We ran PBEsol on orthorhombic SmAsS (space group Pnma) and found that its PBEsol Eg of the non-f bands at the Hubbard-I valence is 0.0 eV.